Computed values

r2SCAN run on Sc-Ir-In compound Sc2Ir3In in P-3m1, no. 164 finished: optical dielectric constant (real part, 633 nm) = -4.5, optical dielectric constant (imaginary part, 633 nm) = 18
r2SCAN shifted to the HSE06 gap run on barium lanthanum neptunium oxide (Ba2LaNpO6) in P2_1/c, no. 14 finished: lowest photon energy with direct absorption coefficient α_dir ≥ 1 μm⁻¹ = 4.17 eV, calculated absorption threshold measured from the band-gap energy = 1.02 eV, lowest photon energy with direct absorption coefficient α_dir ≥ 10 μm⁻¹ = 5.63 eV, absorption coefficient at 589 nm from direct transitions = 0.00 per μm, η_max of an ideal 0.5 μm thick solar cell (direct transitions only) = 0.4 %